[DFT-r2SCAN] WVC (space group I-4m2, tetragonal): lowest optical phonon at the zone centre (negative if imaginary) = 117.8 cm⁻¹
[DFT-PBEsol] MgCdSe2 (space group R-3m), on the lattice of MgZnSe2 (remark: doubtful): hole mass (harmonic mean over directions) = 0.560 m_e
[DFT-PBEsol] hcp Ag (space group P63/mmc), +2% uniaxial strain along [1-100] (remark: doubtful): energy relative to the unstrained cell = 2.036 meV/atom
[DFT-r2SCAN] ordered Ge0.75Si0.25 (space group P3m1, trigonal), -4.5% biaxial strain parallel to (0001): energy relative to the unstrained cell = 63.77 meV/atom, mean in-plane stress, positive in tension = -11.01 GPa
[PET-MAD-S 1.6 (machine-learned potential)] cassiterite (SnO2), +0.75% biaxial strain parallel to (001): energy relative to the unstrained cell = 1.333 meV/atom, mean in-plane stress, positive in tension = 2.316 GPa
[PBE0@PBE] cubic BAs, -3% biaxial strain parallel to (001): calculated band gap = 2.05 eV; vs experimental value: unstrained BAs (F-43m): band gap 1.8 eV (approximate value)
[DFT-PBE] PdTe2 (space group P-3m1, trigonal), under uniaxial strain of -4.5% in the [11-20] direction, other dimensions fixed: calculated band gap = 0.00 eV; vs experimental value: unstrained PdTe2 (C6, P-3m1): band gap 0 eV (a metal, no gap)
[optB88-vdW] body-centered cubic K: density of states within about 0.4 eV of the Fermi level = 0.766 states/eV per atom